DD-PBE0 on HSE06 geometries run on orthorhombic HfO2 (hafnium oxide) [Pca21, No. 29], La substituting for Hf paired with La substituting for Hf (LaHf–LaHf), charge -1, spin 1/2, about C1 symmetry, nucleus: Hf with 7 O at 2.03 to 2.23 Å, 2.23 Å from the atom with the most spin (remark: this charge is never the stable one; the defect's images may have set the spin's place; the electron may be partly the host's own) finished: Voronoi atomic spin population ρ = -0.004 electrons
DD-PBE0 on HSE06 geometries run on 4H-SiC [P63mc, No. 186], Nb substituting for Si (NbSi), 4H polytype, charge 0, spin 1/2, on the quasi-cubic site of Si, about C1 symmetry, nucleus: Si with 4 C at 1.85 to 1.89 Å, 3.11 Å from the atom with the most spin (remark: not fully relaxed) finished: Voronoi atomic spin population ρ = 0.014 electrons